First-principles data

HSE06 with spin-orbit coupling predicts that AgGa2AsS2 in P-4m2 has a Rashba-like share of the spin pattern at the bottom of the conduction band (HSE06 hybrid functional) of 0.00 %, a single-axis share of the spin texture at the conduction band minimum in HSE06 of 50 %, an overall uniaxial spin fraction at the conduction band minimum in HSE06 of 50 %, a HSE06 VBM valley splitting of 0.000 meV and an offset of the smallest direct gap above the band gap from the HSE06 hybrid functional with spin-orbit interaction of 0.00 eV.
HSE06 with spin-orbit coupling gives tetragonal BiY2Ca7LiS4F16 in No. 107 a Rashba-like share of the spin pattern at the bottom of the conduction band (HSE06 hybrid functional) of 63 %, a single-axis share of the spin texture at the conduction band minimum in HSE06 of 98 %, an overall uniaxial spin fraction at the conduction band minimum in HSE06 of 50 %, a HSE06 VBM valley splitting of 0.000 meV and an offset of the smallest direct gap above the band gap from the HSE06 hybrid functional with spin-orbit interaction of 0.10 eV.
HSE06 with spin-orbit coupling predicts that tetragonal ZrBiYPbO6 in No. 100 has a Rashba-like share of the spin pattern at the bottom of the conduction band (HSE06 hybrid functional) of 100 %, a single-axis share of the spin texture at the conduction band minimum in HSE06 of 50 %, an overall uniaxial spin fraction at the conduction band minimum in HSE06 of 50 %, a HSE06 VBM valley splitting of 0.000 meV and an offset of the smallest direct gap above the band gap from the HSE06 hybrid functional with spin-orbit interaction of 0.01 eV.
HSE06 with spin-orbit coupling gives orthorhombic water in No. 36 a Rashba-like share of the spin pattern at the bottom of the conduction band (HSE06 hybrid functional) of 0.00 %.
HSE06 with spin-orbit coupling gives gamma-glycine (C2H5O2N) in No. 144 a Rashba-like share of the spin pattern at the bottom of the conduction band (HSE06 hybrid functional) of 0.00 %.
HSE06 with spin-orbit coupling predicts that tetragonal BiYCa8S4F14 in No. 99 has a Rashba-like share of the spin pattern at the bottom of the conduction band (HSE06 hybrid functional) of 8 %, a single-axis share of the spin texture at the conduction band minimum in HSE06 of 77 %, an overall uniaxial spin fraction at the conduction band minimum in HSE06 of 50 %, a HSE06 VBM valley splitting of 0.000 meV and an offset of the smallest direct gap above the band gap from the HSE06 hybrid functional with spin-orbit interaction of 0.00 eV.